DFT results

[r2SCAN ΔSCF on r2SCAN+rVV10 geometries] bare Cu(111), surface Cu atom (bonded to 9 Cu, and to N of the adsorbate; 0.2 Å above the adsorbate-free surface's top heavy atom; one of 4 alike) beside the adsorbed product of the step Ti(NMe2)3* → Ti(NMe2)2* + NMe2* (earlier: Ti(NMe2)4 dissociates at its bond to NMe2), coverage 1.14 per nm² (remark: its lab check passed, but had no case like this; the product may have lower forms): core-level Cu 2p3/2 binding energy (from the Fermi level, calibrated to one measured line) = 932.45 eV, core-level Cu 2p3/2 binding-energy shift (relative to the substrate's own line) = -0.36 eV, initial-state part of the Cu 2p3/2 shift (relative to the substrate's own line) = -0.24 eV, final-state (screening) part of the Cu 2p3/2 shift (relative to the substrate's own line) = -0.12 eV